Computed values

AsCl4Cu (C2/m, no. 12); PET-OMAD-S+D3(BJ) (machine-learned potential); formation energy per atom: -0.56 eV/atom
SrTiNi2Zn (Amm2); DFT-PBEsol; formation energy per atom: 0.01 eV/atom